DFT results

Mo6SbS8 (R-3), +3% biaxial strain in the (0001) plane / PBEsol / theoretical band gap 0.0 eV
B7N2P3As2 (Imm2) / PET-OMat-S (machine-learned potential) (remark: without LO-TO splitting) / highest phonon wavenumber at q = 0 (without LO–TO splitting) 882 cm⁻¹